First-principles data

Crystal, Symmetry, Functional, Electronic density of states near the Fermi level (within about 0.4 eV) [states/eV per atom]
trigonal Al2C2Hf3V, P3m1, MS0, 0.415